Simulation summary

1. monoclinic Ge1 Si6 Sn1 (#8), ordered, space group Cm, 50% unlike pairs: MS2 (remark: doubtful: it includes the strain energy of another functional's geometry) energy relative to the P-42m order -4.383 meV/atom